Task: estimate the HSE result for the (010) surface of Au2Zn3 [Fdd2] (13.2 Å film).
Answer: theoretical E_gap 0.00 eV

Q: What does HSEsol give for the (100) facet of GaAgLa6 [I4/mmm, tetragonal] (5.3 Å film)?
A: The electron work function is 2.91 eV.

Task: estimate the r2SCAN+rVV10 result for the (100) facet of Ni3V2 [Cmcm, orthorhombic] (12.6 Å film).
Answer: total magnetic moment per atom 0.58 μ_B/atom

Q: What does HISS give for the (101) surface of scheelite SrWO4 [I41/a] (9.8 Å film)?
A: The ionization potential is 7.61 eV.

Q: What does HSE give for a neutral Si-site vacancy (site 2 of 5) in SnSi5CGe5 [Pmm2, orthorhombic] (48-atom cell)?
A: The mean density of states in a window of roughly ±0.4 eV centred on EF is 0.135 states/eV per atom.

Q: What does HSE give for a (10-10) film of Pd2AuCuSn4 (about 11 Å thick, with Sb for the outermost Sn)?
A: The electron work function is 4.72 eV.

Q: What does GGA-PBEsol give for a neutral N-site vacancy in In2Sc6N [Fm-3m, cubic] (36-atom cell, from the pure elements)?
A: The defect formation enthalpy ΔHf is 4.86 eV.

Q: What does SevenNet-0 (machine-learned potential) give for Zn4Mn3Sc2 [Fmmm, orthorhombic]?
A: The V/N is 15.1 Å^3/atom.

Q: What does r²SCAN give for the (100) surface of UCuPO [P4/nmm] (3.7 Å film)?
A: The electron work function is 3.86 eV.

Task: estimate the r²SCAN result for Ir2Ba [P4332, cubic].
Answer: V/N 25.6 Å^3/atom

Q: What does GGA-PBEsol give for Au substituting for Pt (next to 12 Pt) in Pt7Pd [Fm-3m] (1 in 28)?
A: The substitutional energy is 0.40 eV.

Task: estimate the BEEF-vdW result for a (001)-oriented film of In2PdSc (about 11 Å thick (on the ordered crystal's own axes), with Al for the outermost In).
Answer: mean density of states in a window of roughly ±0.2 eV centred on EF 0.649 states/eV per atom

Task: estimate the r²SCAN result for a neutral In-site vacancy in In2PtY6 [P-62m, hexagonal] (27-atom cell).
Answer: mean density of states in a window of roughly ±0.4 eV centred on EF 1.284 states/eV per atom

Q: What does HSE give for the (010) facet of Na2K3I5 [Immm, orthorhombic] (6.8 Å film)?
A: The electron affinity (EA) is 1.63 eV.

Task: estimate the HSE result for a C-on-B substitution in a sheet of boron monoselenide (1 in 32) (remark: doubtful: differences from other cells or methods may come from unequal k-meshes, smearings or other settings).
Answer: theoretical largest Eg near the Fermi energy 2.274 eV, total spin magnetic moment of the cell 1 Bohr magnetons and maximum local spin moment 0.186 Bohr magnetons

Q: What does r²SCAN give for ZnMgO2 [Pmma, orthorhombic]?
A: The V/N is 9.5 Å^3/atom.